First-principles data

compound, symmetry, theory, result
Ir-In-Sn compound Ir4InSn6, "I-42m, no. 121", r2SCAN, ρλ product along the least favorable axis 76.5 ×10⁻¹⁶ Ω m²
iron rhodium oxide FeRhO4, "P2_1/c, no. 14", r²SCAN+U, ρλ product along the least favorable axis 57.0 ×10⁻¹⁶ Ω m²; transport spin polarization Pt 94 %
Ba-Pt-Sn compound BaPt5Sn3, "Cmcm, no. 63", r2SCAN, ρλ product along the least favorable axis 37.0 ×10⁻¹⁶ Ω m²
Sc-Pt-Cu compound Sc5PtCu4, "P4/mmm, no. 123", r2SCAN, ρλ product along the least favorable axis 16.1 ×10⁻¹⁶ Ω m²
Ta-W-Au compound Ta5W4Au, "P4/mmm, no. 123", r2SCAN, ρλ product along the least favorable axis 18.4 ×10⁻¹⁶ Ω m²
zirconium zinc carbide Zr6ZnC4, "Cmcm, no. 63", r2SCAN, ρλ product along the least favorable axis 40.2 ×10⁻¹⁶ Ω m²
niobium palladium phosphide NbPdP, "Pnma, no. 62", r2SCAN, ρλ product along the least favorable axis 34.6 ×10⁻¹⁶ Ω m²
Mg3Ga4Al2, C2/m, r2SCAN, ρλ product along the least favorable axis 31.5 ×10⁻¹⁶ Ω m²
calcium palladium platinum silicide Ca2Pd3PtSi4, "P-4m2, no. 115", r2SCAN, ρλ product along the least favorable axis 30.4 ×10⁻¹⁶ Ω m²
AsP, R-3m, r²SCAN+rVV10, ρλ product along the least favorable axis 111 ×10⁻¹⁶ Ω m²
YScPd2, P4/mmm, r2SCAN, ρλ product along the least favorable axis 8.90 ×10⁻¹⁶ Ω m²
hafnium zirconium iron silicide HfZrFeSi2, "C2/m, no. 12", r2SCAN, ρλ product along the least favorable axis 39.2 ×10⁻¹⁶ Ω m²
yttrium rhodium antimonide Y2Rh3Sb, "P6_3/mmc, no. 194", r2SCAN, ρλ product along the least favorable axis 41.0 ×10⁻¹⁶ Ω m²
RhPt6Zn, P4/mmm, r2SCAN, ρλ product along the least favorable axis 7.22 ×10⁻¹⁶ Ω m²; transport spin polarization Pt 17 %
calcium hafnium zirconium nitride CaHfZr2N4, "Imma, no. 74", r2SCAN, ρλ product along the least favorable axis 14.6 ×10⁻¹⁶ Ω m²
lanthanum nickel platinum arsenide La2NiPt4As3, "P-4m2, no. 115", r2SCAN, ρλ product along the least favorable axis 92.5 ×10⁻¹⁶ Ω m²